B3LYP-D4/C-PCM predicts that the second transition state for Al–Sb bond cleavage in Al(OH)₂(H₂O)-SbH₂ (AlSb cluster model) by HF in aqueous solution (3 further explicit waters, etchant at 1 mol/L, a path on which the metal first binds the new group; at this point: Al-Sb breaks) has a Al-Sb distance (bond to the leaving group) of 3.524 Å and a magnitude of the imaginary frequency of 107 cm-1.
B3LYP-D4/C-PCM gives the second transition state for Al–Sb bond cleavage in Al(OH)₂(H₂O)-SbH₂ (AlSb cluster model) by HBr in aqueous solution (3 further explicit waters, etchant at 1 mol/L, its parts already together, a path on which the metal first binds the new group; at this point: Al-Sb breaks) a Al-Sb distance (bond to the leaving group) of 3.568 Å and a magnitude of the imaginary frequency of 120 cm-1.
B3LYP-D4/C-PCM gives the second intermediate along the pathway by which HBr breaks the Al–Sb bond of Al(OH)₂(H₂O)-SbH₂ (a cluster representing AlSb) in water (3 further explicit waters, etchant at 1 mol/L, its parts already together, a path on which the metal first binds the new group; at this point: with the bond broken and a new group other than water on the metal) a Al-Sb distance (bond to the leaving group) of 4.506 Å, a Al-Br distance (new bond) of 2.530 Å and an angle between the new bond and the bond to the leaving group of 121 degrees.
B3LYP-D4/C-PCM predicts that the third transition state in the aqueous cleavage of the Al-Sb bond of Al(OH)2(H2O)-SbH2 (a cluster model of AlSb) by HF (3 further explicit waters, etchant at 1 mol/L, a path on which the metal first binds the new group; at this point: H transfer) has a Al-Sb distance (bond to the leaving group) of 4.182 Å and a magnitude of the imaginary frequency of 1274 cm-1.
B3LYP-D4/C-PCM predicts that the first transition state in the aqueous oxidation of the Al-Sb bond of Al(OH)2(H2O)-SbH2 (a cluster model of AlSb) by H2O2 (3 further explicit waters, etchant at 1 mol/L, multistep oxidation; at this point: Al-O forms) has a Al-Sb distance (bond to the leaving group) of 2.663 Å, a magnitude of the imaginary frequency of 61 cm-1, a Al-O distance (forming bond) of 2.884 Å and an angle between the forming bond and the bond to the leaving group of 84 degrees.